Simulation summary

reaction Ru(tmm)(CO)3* → Ru(CO)3* + tmm* on Ru(0001) precovered with 5.0 O per nm², 1.59 nm² cell, tmm: trimethylenemethane by optB88-vdW//rev-vdW-DF2 (remark: the same calculation in rev-vdW-DF2 missed its lab check on clean surfaces' barriers; DFT didn't follow the whole path) -> activation barrier from the adsorbed reactant 0.66 eV, energy of the transition state relative to the gas-phase reactant -1.72 eV
corundum (Al2O3), C_Al–V_Al complex, charge -1, spin 1/2, about C1 symmetry, nucleus: Al with 6 O at 1.83 to 1.98 Å, 1.93 Å from the atom with the most spin by r²SCAN on HSE06 geometries (remark: the isotropic part lacks core polarization) -> isotropic ²⁷Al hyperfine coupling a -15.5 MHz, axial ²⁷Al hyperfine coupling b (A∥ = a + 2b) 1.11 MHz